{"compound": "gas-phase reaction In(OEt) → In(OH) + C2H4", "method": "transition-state theory on ωB97M(2)//PBE0-D3(BJ)", "remark": "not checked against measurements", "log10 of the HPL rate constant k∞ in s⁻¹ at 200 °C": -15.2, "log10 of the HPL rate constant k∞ in s⁻¹ at 300 °C": -10.2, "log10 of the HPL rate constant k∞ in s⁻¹ at 400 °C": -6.6}
{"compound": "gas-phase reaction TiEt(OMe)3 → TiH(OMe)3 + C2H4", "method": "transition-state theory on PBE0-D3(BJ)", "remark": "not checked against measurements", "log10 of the HPL rate constant k∞ in s⁻¹ at 200 °C": -5.3, "log10 of the HPL rate constant k∞ in s⁻¹ at 300 °C": -2.1, "log10 of the HPL rate constant k∞ in s⁻¹ at 400 °C": 0.2}
{"compound": "the gas-phase reaction AsH2(NiPr2) → AsH3 + iPrN=CMe2", "method": "transition-state theory on ωB97M-V//PBE0-D3(BJ)", "remark": "not checked against measurements; unsure, as CCSD(T) disagrees", "log10 of the HPL rate constant k∞ in s⁻¹ at 200 °C": -16.0, "log10 of the HPL rate constant k∞ in s⁻¹ at 300 °C": -10.8, "log10 of the HPL rate constant k∞ in s⁻¹ at 400 °C": -7.2}
{"compound": "the gas-phase reaction TiH(OtBu)3 → Ti(OtBu)2 + tBuOH", "method": "transition-state theory on CCSD(T)//PBE0-D3(BJ)", "remark": "not checked against measurements; the saddle lies below the separated products; the products need a change of spin", "log10 of the HPL rate constant k∞ in s⁻¹ at 200 °C": -12.0, "log10 of the HPL rate constant k∞ in s⁻¹ at 300 °C": -7.4, "log10 of the HPL rate constant k∞ in s⁻¹ at 400 °C": -4.1}
{"compound": "the gas-phase reaction GaH2Me → GaH + CH4", "method": "transition-state theory on ωB97M(2)//PBE0-D3(BJ)", "remark": "not checked against measurements", "log10 of the HPL rate constant k∞ in s⁻¹ at 200 °C": -16.8, "log10 of the HPL rate constant k∞ in s⁻¹ at 300 °C": -11.4, "log10 of the HPL rate constant k∞ in s⁻¹ at 400 °C": -7.5}
{"compound": "gas-phase reaction Hf(iBu)(OMe)3 → HfH(OMe)3 + Me2C=CH2", "method": "transition-state theory on ωB97M-V//PBE0-D3(BJ)", "remark": "not checked against measurements", "log10 of the HPL rate constant k∞ in s⁻¹ at 200 °C": -1.9, "log10 of the HPL rate constant k∞ in s⁻¹ at 300 °C": 0.7, "log10 of the HPL rate constant k∞ in s⁻¹ at 400 °C": 2.6}
{"compound": "the gas-phase reaction BiH2(OEt) → BiH3 + MeCHO", "method": "transition-state theory on PBE0-D3(BJ)", "remark": "not checked against measurements", "log10 of the HPL rate constant k∞ in s⁻¹ at 200 °C": -8.0, "log10 of the HPL rate constant k∞ in s⁻¹ at 300 °C": -4.2, "log10 of the HPL rate constant k∞ in s⁻¹ at 400 °C": -1.6}
{"compound": "gas-phase reaction Ag(OtBu) → Ag(OH) + Me2C=CH2", "method": "transition-state theory on PBE0-D3(BJ)//ωB97M-V", "remark": "not checked against measurements", "log10 of the HPL rate constant k∞ in s⁻¹ at 200 °C": -8.1, "log10 of the HPL rate constant k∞ in s⁻¹ at 300 °C": -4.3, "log10 of the HPL rate constant k∞ in s⁻¹ at 400 °C": -1.6}